crystal & symmetry & theory & product of resistivity and electron mean free path along the least favourable axis [×10⁻¹⁶ Ω m²] \\
\hline
SrRuIrGa2 & I-4m2 & r2SCAN & 32.1 \\